Calculated properties

Calculations on BaCl5LiRb2 [I4/mcm] with PBE yield a density of 3.18 g cm⁻³, a ΔE vs. competing phases of 52 meV/atom and a cohesive energy (E$_{coh}$) of 3.48 eV atom⁻¹. Calculations on Cs3Ca2H6 [I4/mmm] with PBE yield a density of 2.95 g cm⁻³, a ΔE vs. competing phases of 89 meV/atom, a cohesive energy (E$_{coh}$) of 2.06 eV atom⁻¹ and an electronic density of states at the Fermi level N(E$_F$) of 0.23 per eV per atom. Calculations on Ge$_6$Lu$_4$Rh$_7$ [Im$\bar{3}$m] with r2SCAN yield a density of 10.95 g cm⁻³, a ΔE vs. competing phases of -75 meV/atom, a cohesive energy (E$_{coh}$) of 5.63 eV atom⁻¹ and an electronic density of states at the Fermi level N(E$_F$) of 0.44 per eV per atom. With r2SCAN, we obtain for BiPd$_4$Te$_3$ [P$\bar{6}$m2] a density of 9.62 g cm⁻³, a ΔE vs. competing phases of 26 meV/atom, a cohesive energy (E$_{coh}$) of 3.54 eV atom⁻¹ and an electronic density of states at the Fermi level N(E$_F$) of 0.38 per eV per atom. Calculations on YAu2Be2 [I4/mmm] (no spin) with PBE yield a density of 9.88 g cm⁻³, a cohesive energy (E$_{coh}$) of 4.00 eV atom⁻¹ and an electronic density of states at the Fermi level N(E$_F$) of 0.59 per eV per atom. Calculations on AlCs$_2$O$_5$Ta [P4/nmm] with r2SCAN yield a density of 5.83 g cm⁻³, a ΔE vs. competing phases of 182 meV/atom and a cohesive energy (E$_{coh}$) of 5.65 eV atom⁻¹. Calculations on BiMnO$_3$ (bismuth manganite) [R3c] with r2SCAN yield a density of 8.44 g cm⁻³, a cohesive energy (E$_{coh}$) of 4.48 eV atom⁻¹ and an electronic density of states at the Fermi level N(E$_F$) of 0.14 per eV per atom. Experimentally, BiMnO3 (perovskite) has a density of 8.43 g/cm³ (from unit-cell volume). Calculations on PdAs [Fm-3m] with r2SCAN yield a density of 8.61 g cm⁻³, a ΔE vs. competing phases of 245 meV/atom, a cohesive energy (E$_{coh}$) of 3.60 eV atom⁻¹ and an electronic density of states at the Fermi level N(E$_F$) of 0.52 per eV per atom. With r2SCAN, we obtain for B$_2$Be$_2$Co$_6$HfTi [P6/mmm] (no spin) a density of 8.32 g cm⁻³, a cohesive energy (E$_{coh}$) of 5.27 eV atom⁻¹ and an electronic density of states at the Fermi level N(E$_F$) of 0.415 per eV per atom. Calculations on GePtZr [Pnma] with PBE yield a density of 11.43 g cm⁻³, a ΔE vs. competing phases of 13 meV/atom, a cohesive energy (E$_{coh}$) of 6.15 eV atom⁻¹ and an electronic density of states at the Fermi level N(E$_F$) of 0.09 per eV per atom. Calculations on AsO$_5$Ta [C2] with r2SCAN yield a density of 6.42 g cm⁻³, a ΔE vs. competing phases of 13 meV/atom and a cohesive energy (E$_{coh}$) of 5.78 eV atom⁻¹. With r2SCAN+rVV10, we obtain for Rb2Pb3O7 [P2/m] a density of 6.92 g cm⁻³, a ΔE vs. competing phases of 79 meV/atom and a cohesive energy (E$_{coh}$) of 3.78 eV atom⁻¹.